Simulation summary

formula	space group	functional	result
Mg7Rh2Sn2	Immm, #71	r2SCAN	elastic constant (C11) 113 GPa; elastic constant (C12) 46.4 GPa; elastic constant (C13) 44.5 GPa; elastic constant (C22) 115 GPa; elastic constant (C23) 60.9 GPa; elastic constant (C33) 71.1 GPa
Sc4Sb3	C2/m, #12	r2SCAN	mean field temperature 243 K
ZrRu6P4	P-6m2, #187	r2SCAN	absorption of a small sphere in water (400 to 700 nm) 9.7 μm²/μm³; absorption of a small sphere in water (700 to 1350 nm) 3.5 μm²/μm³
Ni4AlAs3	P-6m2	r2SCAN	plasma frequency 5.38 eV; rms Fermi velocity 4.94 ×10⁵ m/s; resistivity times mean free path 9.41 ×10⁻¹⁶ Ω m²; lowest plasma frequency 3.66 eV; highest plasma frequency 6.06 eV; resistivity times mean free path along best axis 7.40 ×10⁻¹⁶ Ω m²